Computed values

Formula	Symmetry	System	Functional	Remark	Formation energy per atom [eV/atom]
LaIrIn2	Cmcm, No. 63	-	DFT-PBEsol	-	-0.49
Sr3Y2MoO9	P-3m1, No. 164	-	r²SCAN-L	doubtful: it includes the strain energy of another functional's geometry	-3.04
In4SnC2Te	P-6m2, No. 187	-	DFT (LDA)	doubtful: it includes the strain energy of another functional's geometry	0.65
Zr3Ga3Al2	Pmmm	-	PET-OMAD-S (machine-learned potential)	-	-0.54
SnInBiTe4	-	sheet	vdW-DF-cx	doubtful: it includes the strain energy of another functional's geometry	-0.19
Hf5TaSiC3	P3m1, No. 156	-	DFT-r2SCAN	-	-0.61
ScC2	C2/m	-	SCAN+rVV10	doubtful: it includes the strain energy of another functional's geometry	-0.41
MgFe2B2	I4/mmm, No. 139	-	DFT-HSE06	doubtful: it includes the strain energy of another functional's geometry	0.09
Ru4Au5	I4/mmm	-	r²SCAN+rVV10	-	0.32
CoGe	F-43m, No. 216	-	PET-OMat-S (machine-learned potential)	-	0.48
AgCo4	I4/m, No. 87	-	DFT (LDA)	doubtful: it includes the strain energy of another functional's geometry	0.29
Nb2W3Mo4	P-3m1, No. 164	-	DFT-r2SCAN	-	-0.10